Compound	Space group	Case	experiment	Method	Remark	Result
VW(001) surface	No. 227	12.2-Å-thick slab	-	PBEsol	-	magnetic moment per atom 0.3 μ_B/atom
V<sub>3</sub>RuRh<sub>4</sub>	No. 38	Mn atom occupying a vanadium lattice site (site 1 of 3), site fraction 1/12	-	r2SCAN	-	spin polarization near the Fermi level 5.22 %; largest atomic spin magnetic moment 3.632 μ_B
In<sub>2</sub>S<sub>2</sub>Se	-	neutral Se vacancy in a sheet, relative to the pure elements, supercell of 35 atoms	-	PBEsol+D3	doubtful: it includes the strain energy of another functional's geometry	defect formation energy 1.6 eV
Nb3CN2	Cmc21	neutral N-on-C antisite, 24-atom cell, from the pure elements	-	PET-OMat-S (machine-learned potential)	-	defect formation energy -1.2 eV
SbS<sub>2</sub>	No. 12	free-standing 2D crystal, 1 monolayer	-	HSE06+D3	-	E<sub>vac</sub> − E<sub>CBM</sub> 3.1 eV
Rh<sub>2</sub>Pt<sub>5</sub>	No. 12	-	-	r2SCAN	-	volume 15 Å3/atom
Ru<sub>4</sub>Co<sub>3</sub>Au<sub>2</sub>	No. 42	-	-	TM	not the ground state	calculated electronic band gap 0.0 eV
Al<sub>7</sub>P<sub>5</sub>As<sub>2</sub>	No. 8	Sn atom occupying an Al lattice site (site 6 of 7), site fraction 1/21	-	HSE06	-	calculated max. energy gap near E<sub>F</sub> 2.040 eV; calculated energy of the lowest unoccupied state relative to the highest occupied state 0.000 eV
Cd<sub>7</sub>ZnSeTe<sub>7</sub>	No. 160	-	-	HSEsol	-	calculated max. energy gap near E<sub>F</sub> 1.114 eV; calculated energy of the lowest unoccupied state relative to the highest occupied state 1.114 eV
SrCa2N2	P-3m1	(11-20) surface, 11.8 Å film	-	LDA	-	E<sub>vac</sub> − E<sub>CBM</sub> 2.4 eV
V4AuAlC2	P-6m2	-	-	HSE06	-	calculated electronic band gap 0.0 eV
WCo2Ni	P4/mmm	Pd substituting for Ni, 1 in 8	-	HISS	doubtful: the average over energy may be far from the value at the Fermi level itself, and can even change the other way	DOS within ~0.4 eV of E<sub>F</sub> 0.380 states/eV per atom
RuRh3Co2	P3m1	(11-20) surface, 5.3 Å film	-	HISS	-	calculated electronic band gap 0.0 eV
Ba<sub>4</sub>CoNi<sub>3</sub>Ga<sub>8</sub>	No. 8	-	-	r2SCAN	-	volume 22 Å3/atom
KTe	P63/mmc	(11-20) surface, 11.1 Å film	-	PBEsol	-	ionization potential 3.3 eV
Ta<sub>3</sub>W<sub>3</sub>Mo	No. 160	vanadium atom occupying a Mo lattice site, site fraction 1/4	-	MACE-MPA-0 (machine-learned potential)	-	substitution energy E<sub>sub</sub> 0.3 eV
Co<sub>3</sub>Pt<sub>4</sub>Ni(100) surface	No. 139	3.8-Å-thick slab	-	r2SCAN	-	average nearest-neighbour interatomic distance 2.559 Å; distance between the top and bottom atomic planes of the slab 1.918 Å; smallest interatomic separation 2.547 Å
Cs2SeO3	P-3m1	-	-	HSE06	-	formation energy per atom -1.5 eV/atom
IrRh<sub>3</sub>	No. 139	Ru atom occupying a Rh lattice site (site 1 of 2), site fraction 1/24	-	PBEsol	-	DOS within ~0.4 eV of E<sub>F</sub> 1.180 states/eV per atom
UOTe (uranium oxytelluride)	No. 129	Cl atom occupying an O lattice site, site fraction 1/8	-	HSE06	doubtful: it includes the strain energy of another functional's geometry	substitution energy E<sub>sub</sub> 4.5 eV
ErMn<sub>2</sub>Ge<sub>2</sub>	No. 139	-	-	PBEsol+U	-	magnetic moment per atom 1.3 μ_B/atom
BaAg2SiSe2Te2	C2	(100) surface, 14.7 Å film	-	r2SCAN	doubtful: the cells may differ in a second way, such as a distortion that only some of them made, so their differences needn't come from the stated change	ionization potential 5.1 eV
Ta4FeCo	I422	(100) surface, 9.0 Å film	-	r2SCAN	-	DOS within ~0.2 eV of E<sub>F</sub> 1.134 states/eV per atom
CdZn<sub>7</sub>S<sub>6</sub>Se<sub>2</sub>	No. 1	Te atom occupying a Se lattice site (next to 4 Zn), site fraction 1/4	-	DD-RSH-CAM+SOC	-	calculated max. energy gap near E<sub>F</sub> 2.812 eV; calculated energy of the lowest unoccupied state relative to the highest occupied state 2.812 eV
wurtzite CdS	P63mc	Fe substituting for Cd, 1 in 18	-	BEEF-vdW	-	total spin magnetic moment of the cell 4.001 μ_B; largest atomic spin magnetic moment 3.321 μ_B
SnAu<sub>2</sub>F<sub>8</sub>	-	free-standing 2D crystal	-	r2SCAN	-	ionization potential 9.3 eV
FeCo4Ni	P3m1	(11-20) surface, 7.4 Å film	-	r2SCAN	-	largest atomic spin magnetic moment 3.243 μ_B
TaRhP(001) surface	No. 62	14.3-Å-thick slab	bulk TaRhP (C37 (Co2Si type), Pnma): band gap = 0 eV (a metal, no gap)	HSE06	-	calculated electronic band gap 0.0 eV
SnSi<sub>4</sub>Ge<sub>5</sub>	No. 44	neutral Si vacancy (site 3 of 4), relative to the pure elements, supercell of 30 atoms	-	r2SCAN	-	defect formation energy 3.1 eV
Pb<sub>3</sub>Zr<sub>2</sub>TiO<sub>9</sub>	No. 38	neutral Zr vacancy, 30 atoms/cell	-	r2SCAN	-	average outward displacement of the defect's nearest neighbors 0.159 Å; greatest distance moved by any host atom 0.808 Å
Co2PtNi2	C2/m	(001) surface, 8.1 Å film	-	HSE06	doubtful: the run may have ended in a false, metastable or unconverged electronic or spin state	magnetic moment per atom 1.4 μ_B/atom
YAg<sub>2</sub>Al	No. 225	Zn atom occupying an Ag lattice site, site fraction 1/32	-	r2SCAN	doubtful: the k-mesh, or the interpolation on it, may be too coarse	DOS within ~0.4 eV of E<sub>F</sub> 0.417 states/eV per atom